First-principles data

ωB97X-D3(BJ) predicts that the SiH(CH₂)(CH₃)₂ + HBr abstraction channel of the gas-phase Br + SiH(CH₃)₃ reaction has a C-H distance (reacting bond in the first reactant) of 1.10 Å, a C-H Mayer bond order (reacting bond in the first reactant) of 0.93 and a Hirshfeld charge on the C at the reaction site in the first reactant of -0.24 e.
rev-vdW-DF2 predicts that an ordered monolayer of the thiol C6H5F9S (R-SH → RS* + ½ H2, R = 1H,1H,2H,2H-perfluorohexyl) on bare Ir(111) (2.24 molecules per nm², 1 per cell) has a number of gauche bonds in the tails of 0 per cell, a mean number of bonds to the surface of 3 per molecule and a mean bond length from the molecule's S to the surface's Ir of 2.55 Å.